First-principles data

Sr₃CaPd₄Cu₂Ge₆ (space group Cm, monoclinic) | PET-OMat-S (machine-learned potential) | ΔH_f: -0.6 eV atom⁻¹
LaPt₂Ga(101̄0) surface (space group P6₃/mmc, hexagonal), t_film = 15.2 Å | r2SCAN meta-GGA | average nearest-neighbor distance: 2.677 angstrom | geometric slab thickness excluding atomic radii: 13.71 angstrom | shortest interatomic distance d_min: 2.513 angstrom
ZrTiSe4 (space group P2/m), W substituting for Ti, 1 in 4 | HISS | density of states N(E) averaged over approximately E_F ± 0.4 eV: 0.148 states/eV per atom
Nb₄V₂Mo₃(112̄0) surface (space group P3̄m1, trigonal), t_film = 6.7 Å | DFT (PBEsol) | vacuum work function: 4.7 eV